First-principles data

a-Si₃N₄ slab terminated by NH₂ (4.3 nm⁻²) and NH (4.3 nm⁻²), bis(acetylacetonato)dioxomolybdenum adsorbed on a full inhibitor layer of acetic acid (bound by AcOH + NH2* → C2H3O2* + NH3; 4.3 per nm²), less one molecule per cell,, 1.16 nm² surface unit cell, gas-phase pressure of 10 Pa / transition-state theory on rev-vdW-DF2//r²SCAN+rVV10 (remark: not checked against measurements; crowded by its periodic images; one patch of a glass that a learned potential made; the slab has a lower form; with estimated vibrations) / log10 θ_eq of the intact molecule at 250 °C, neglecting reactions -6.9